First-principles data

formula & symmetry & system & functional & remark & result \\
\hline
HF adsorption on clean P4_2/mnm SnO$_{2}$(110) & - & coverage 0.78 per nm², reacted: split into F (on Sn) and H (on O), 1 F-H bond opened & RPBE-D3//r2SCAN+rVV10 & not checked against measurements; depends on the slab's thickness & reactive adsorption energy from the gas (negative if exothermic) -1.78 eV \\
TaN & P$\bar{6}$m2 & Cu substituting for N & PBEsol on r2SCAN geometries & not checked against measurements; may not be converged with the cell's size & solution energy (against bulk Cu and N2) 8.81 eV \\